Computed values

At the HSE06 level, NaSrSb (P-62m) shows a theoretical E<sub>gap</sub> of 1.58 eV.